reaction Ru(hfac)2(CO)2* + O* → Ru(CF3C(O)CC(CF3)O)(hfac)(CO)2* + OH* on Ru(0001), hfac: hexafluoroacetylacetonate by harmonic transition-state theory on RPBE//rev-vdW-DF2 → log10 of the forward rate constant in s⁻¹ at 200 °C, per site at unit coverages -2.3, log10 of the forward rate constant in s⁻¹ at 300 °C, per site at unit coverages 0.5, log10 of the forward rate constant in s⁻¹ at 400 °C, per site at unit coverages 2.6, log10 of the reverse reaction rate per site in s⁻¹ at unit coverages and 300 °C -1.8